1. theta-aluminum(III) oxide, defect pair of the oxygen vacancy and the oxygen vacancy, charge -1, spin 1/2, on the O site with 3 Al at a mean 1.83 Å and the O site with 3 Al at a mean 1.79 Å, about C1 symmetry, nucleus: Al with 6 O at 1.84 to 2.04 Å, 5.28 Å from the atom with the most spin: DD-PBE0 on HSE06 geometries (remark: the isotropic part lacks core polarization) ²⁷Al isotropic hyperfine coupling constant 39.4 MHz, axial part b of the aluminum-27 hyperfine interaction (A∥ = A_iso + 2b) 0.55 MHz
2. aluminium nitride (AlN), defect pair of a sulfur dopant on a nitrogen site and a boron dopant on an aluminum site, charge 0, spin 1/2, about Cs symmetry, nucleus: Al with 4 N at 1.90 to 1.97 Å, 3.24 Å from the atom with the most spin: PBEsol on HSE06 geometries (remark: this charge is never the stable one; the isotropic part lacks core polarization) ²⁷Al isotropic hyperfine coupling constant 108 MHz, axial part b of the aluminum-27 hyperfine interaction (A∥ = A_iso + 2b) 2.94 MHz